Simulation summary

Compound & Space group & Functional & Result \\
\hline
monoclinic PdTaVS6 & No. 8 & r2SCAN+rVV10 & formation energy -0.85 eV atom⁻¹ \\
10^20.45 cm⁻³ Ga-doped germanium grown at a temperature of 450 °C & - & VASP (PBEsol with hybrid band edges) & common logarithm of the number of holes per cubic centimeter 20.45; acceptor ionization energy 0.00817 eV \\
filled skutterudite PrFe4P12 & - & DFT-r2SCAN & formation energy -0.54 eV atom⁻¹ \\
trigonal GaGeSe & No. 164 & r2SCAN+rVV10 & mean atomic volume 24.0 Å3/atom \\